Calculated properties

RPBE//rev-vdW-DF2 gives the dissociation of adsorbed SiCH3 into adsorbed CH3 and Si on Mo(110) (remark: not checked against measurements) a reaction energy for separately adsorbed reactants and products of 0.34 eV.